Computed values

When Ni7GeSb2 (space group I4/mmm) is calculated with r2SCAN, the closest Ni–Ge contact distance is 2.47 Å, the Ni–Ni nearest-neighbor distance is 2.47 Å and the closest Ni–Sb contact distance is 2.54 Å. When Cu2Ge (space group P4/nmm) is calculated with r2SCAN, the closest Cu–Ge contact distance is 2.42 Å and the Cu–Cu nearest-neighbor distance is 2.56 Å. We ran r2SCAN on Sc3IrAl3Ge2 (space group P-62m) and found that its closest Ir–Al contact distance is 2.57 Å, its closest Al–Ge contact distance is 2.61 Å and its closest Sc–Ir contact distance is 2.76 Å. We ran r2SCAN on MgRuBi (space group I4/mmm) and found that its closest Mg–Ru contact distance is 2.69 Å and its closest Ru–Bi contact distance is 2.82 Å. We ran r2SCAN on BaSrAu (space group Pbca) and found that its closest Sr–Au contact distance is 3.19 Å and its closest Ba–Au contact distance is 3.29 Å. When V3Cr2Ga (space group P4/mmm) is calculated with r2SCAN, the closest V–Cr contact distance is 2.52 Å and the closest V–Ga contact distance is 2.65 Å. We ran r²SCAN+U+rVV10 on Rb2CuI2Cl2 (space group Cmce) and found that its closest Cu–Cl contact distance is 2.25 Å, its closest Cu–I contact distance is 2.74 Å and its closest Rb–Cl contact distance is 3.37 Å. When Tl3CdPu2S6 (space group C2/m) is calculated with r²SCAN+rVV10, the closest Pu–S contact distance is 2.73 Å, the closest Cd–S contact distance is 2.74 Å and the closest Tl–S contact distance is 3.19 Å.